DFT results

Compound; Case; Functional; Remark; Weight of the assigned motion in the band [%]
α-cristobalite SiO2(101) slab bearing 4.9 single silanols (≡Si-OH) per square nanometer of surface; "band of the rock of CH3 bonded to Si (the highest in wavenumber of 3 such; 3 modes per cell) at the reacting site before the step O-SiMe3* + [AlMe2(OiPr)]2 → O-Al2Me3(OiPr)2* + SiMe4 (earlier: SiMe3(NMe2) binds at O-H and loses NMe2 as HNMe2), slab model with a cell area of 1.6 nm²"; r2SCAN+rVV10; -; 68
bare molybdenum (110) substrate; "band of the skeletal bend at CH bonded to two C and Co (mixed with the antisymmetric Co-C stretch of CH bonded to two C and Co; 2 modes per cell) at the reacting site after the step CoCp(CO)2 → Co(C5H5)(CO)* + CO*, slab model with a cell area of 1.1 nm²"; r2SCAN+rVV10; the product may have lower forms; 70
H–Si(111) (one Si–H bond per surface Si); "band of the skeletal bend at Mo bonded to Cl, two O and Si (mixed with the motion of the slab's own bonds; one mode per cell) at the reacting site after the step Si-H* + MoO2Cl2 → Si-MoO2Cl* + HCl, slab model with a cell area of 1.2 nm²"; r2SCAN+rVV10; "the product may have lower forms; less sure, as it couples to atoms that were held"; 60